Computed values

actinium dihydride (space group Fm-3m), (111) surface, 13.5 Å thin film | DFT (LDA) | D(E) averaged from about 0.2 eV below to about 0.2 eV above E_F 0.329 states/eV per atom